## Cu2WScC (space group P4/nmm)
DFT-r2SCAN results
energy of formation: -0.19 eV per atom

## Pd2IrFe (space group P4/mmm)
DFT-r2SCAN results
energy of formation: -0.02 eV per atom

## Ti3N (space group P-31c)
DFT-r2SCAN results
energy of formation: -1.06 eV per atom

## GaAuTi2 (space group Pmm2)
DFT-r2SCAN results
energy of formation: -0.49 eV per atom

## Y2SrSe4 (space group P2/c)
DFT-r2SCAN results
energy of formation: -2.26 eV per atom

## ZnCd2Cu4Ni3Hf2 (space group Cmc21)
r2SCAN+rVV10 results
energy of formation: -0.23 eV per atom

## WV2O7 (space group P21)
r2SCAN+U+rVV10 results
energy of formation: -2.33 eV per atom

## Cu4(SO4)Te (space group P-1)
r2SCAN+rVV10 results
energy of formation: -0.71 eV per atom